DFT results

[transition-state theory on optB88-vdW//r2SCAN+rVV10] amorphous HfO2 with 6.7 F per nm², reaction Mo(CO)6 → Mo(CO)5* + CO, 1.19 nm² cell, gas at 10 Pa (remark: not checked against measurements; one patch of a glass that a learned potential made; the slab has a lower form): EA (Arrhenius) for volatile product desorption at 250 °C = 0.36 eV, log10 of the first-order rate constant for desorption of the gaseous product in s⁻¹ at 250 °C = 12.0
[transition-state theory on rev-vdW-DF2//r2SCAN+rVV10] amorphous SiO2 with 4.1 OH per nm², reaction O-H* + Si(nBu)(OH)3 → O-Si(nBu)(OH)2* + H2O (Si(nBu)(OH)3 = butyltrihydroxysilane), 1.45 nm² cell, gas at 10 Pa (remark: not checked against measurements; one patch of a glass that a learned potential made; the slab has a lower form; with estimated vibrations): EA (Arrhenius) for volatile product desorption at 250 °C = 0.48 eV, log10 of the first-order rate constant for desorption of the gaseous product in s⁻¹ at 250 °C = 9.8
[transition-state theory on r2SCAN+rVV10] a-Al₂O₃ with 7.2 F/nm², reaction F* + Hf(MeCp)2Me(OMe) → OMe* + Hf(MeCp)2MeF (Hf(MeCp)2Me(OMe) = methoxo(methyl)bis(methylcyclopentadienyl)hafnium), in-plane cell area 2.22 nm², pressure of the gas 10 Pa (remark: not checked against measurements; one patch of a glass that a learned potential made; the slab has a lower form): EA (Arrhenius) for volatile product desorption at 250 °C = 1.21 eV, log10 of the product desorption prefactor in s⁻¹ (250 °C) = 19.2, log10 of the first-order rate constant for desorption of the gaseous product in s⁻¹ at 250 °C = 7.6
[transition-state theory on optB88-vdW//r2SCAN+rVV10] (2×2) oxygen-covered Ru(0001) surface (¼ ML in threefold hcp sites), reaction O-[C3H9Si]* + Hf(NMe2)4 → O-Hf(NMe2)3* + [C3H9Si]NMe2 (Hf(NMe2)4 = tetrakis(dimethylamido)hafnium) at a full inhibitor layer of (dimethylamino)trimethylsilane (bound by SiMe3(NMe2) → SiC3H9* + C2H6N*; 1.1 per nm²), in-plane cell area 1.76 nm², pressure of the gas 10 Pa (remark: not checked against measurements; the separated products may be too high; with estimated vibrations): EA (Arrhenius) for volatile product desorption at 250 °C = 1.55 eV, log10 of the first-order rate constant for desorption of the gaseous product in s⁻¹ at 250 °C = 4.9
[transition-state theory on ωB97M-V//r2SCAN+rVV10] NH₂/NH-terminated amorphous Si₃N₄ (4.3 NH₂/nm², 4.3 NH/nm²), reaction [C2H5S2]* + Ru(tmm)(CO)3 → [C2H5S2]Ru(tmm)(CO)2* + CO (Ru(tmm)(CO)3 = tricarbonyl(trimethylenemethane)ruthenium) at a full inhibitor layer of 1,2-ethanedithiol (bound by ethanedithiol + NH2* → C2H5S2* + NH3; 3.4 per nm²), in-plane cell area 1.16 nm², pressure of the gas 10 Pa (remark: not checked against measurements; its edge-sharing tetrahedra may be unusually reactive; one patch of a glass that a learned potential made; the reference layer relaxed to a lower form; the slab has a lower form; with estimated vibrations): EA (Arrhenius) for volatile product desorption at 250 °C = 0.14 eV, log10 of the first-order rate constant for desorption of the gaseous product in s⁻¹ at 250 °C = 12.9
[transition-state theory on ωB97M-V//r2SCAN+rVV10] hydroxylated m-ZrO₂(-111) with 4.5 bridging OH/nm², reaction C2H5O* + H2O → EtOH + OH* at a full inhibitor layer of ethanol (bound by EtOH + OH* → C2H5O* + H2O; 4.5 per nm²), in-plane cell area 1.33 nm², pressure of the gas 10 Pa (remark: r2SCAN+rVV10 missed its lab check on layers' densities and losses; other bonds change too): EA (Arrhenius) for volatile product desorption at 250 °C = 0.58 eV, log10 of the first-order rate constant for desorption of the gaseous product in s⁻¹ at 250 °C = 12.3
[transition-state theory on HSE06-D3(BJ)//r2SCAN+rVV10] wurtzite CoO(0001) with 5.7 bridging OH per nm² (a model of native cobalt oxide), reaction C4H9O3P* + H* → C4H10 + O3P* at a full inhibitor layer of butylphosphonic acid (bound by BuPO3H2 → PC4H10O3* + H*; 2.8 per nm²), slab cell with a surface area of 1.40 nm² (remark: r2SCAN+rVV10 missed its lab check on layers' densities and losses; a product that is written as adsorbed lies loose; its electronic state is in doubt; other bonds change too): EA (Arrhenius) for volatile product desorption at 250 °C = 0.43 eV, log10 of the first-order rate constant for desorption of the gaseous product in s⁻¹ at 250 °C = 12.0
[transition-state theory on r2SCAN+rVV10] clean Cu(111) surface, reaction [C2H2N3]* + Ru(tmm)(CO)3 → [C2H2N3]Ru(tmm)(CO)2* + CO (Ru(tmm)(CO)3 = tricarbonyl(trimethylenemethane)ruthenium) at a full inhibitor layer of 1,2,4-triazole (bound by triazole → C2H2N3* + ½ H2; 5.4 per nm²), less one molecule per cell,, in-plane cell area 1.48 nm², pressure of the gas 10 Pa (remark: not checked against measurements; with estimated vibrations): EA (Arrhenius) for volatile product desorption at 250 °C = 0.28 eV, log10 of the product desorption prefactor in s⁻¹ (250 °C) = 14.5, log10 of the first-order rate constant for desorption of the gaseous product in s⁻¹ at 250 °C = 11.7